Ga3ZnY4 (#123) by mBEEF → density of states within about 0.2 eV of the Fermi level 0.493 states/eV per atom
LaPtAl4Ge2 (R-3m) by HSE06 (remark: without LO-TO splitting) → highest zone-center phonon 318 cm⁻¹
Ag3SiF7 (Cm), +4.5% biaxial strain in the (100) plane, other dimensions held by DD-r2SCANH+SOC → computed band gap 5.3 eV
ZrVO4 (Pc) by r2SCAN → volume 11 Å³ per atom
InYSSe (#160) by r2SCAN → formation energy -1.6 eV per atom
ordered Ta0.25Nb0.75AsP (#1) by r2SCAN → highest zone-centre vibration of the computed cell 373.5 cm⁻¹, energy of mixing from NbAsP and TaAsP in the C2/m structure -0.338 meV/atom
CdBe3Se3Te (R3m) by PBEsol+U → volume 21 Å³ per atom
BAl4Sb3As2 (R3m) by r2SCAN → lowest optical phonon at the zone centre (negative if imaginary) 41.35 cm⁻¹